Compound & Space group & Case & Method & Shortest distance from Ti to the nearest Ti [Å] & Shortest distance from Ti to the nearest Cu [Å] & Shortest distance from Ti to the nearest Al [Å] & Shortest distance from Cu to the nearest Cu [Å] & Shortest distance from Cu to the nearest Al [Å] & Shortest distance from Al to the nearest Al [Å] \\
\hline
copper dialuminide (CuAl₂) & I4/mcm, No. 140 & randomly distributed Ti_Al substitutional defects, c = 2.9/100 per lattice site, or 4% relative to Al sites only & DFT (PBEsol) & 3.43 & 2.61 & 2.64 & 2.36 & 2.45 & 2.62 \\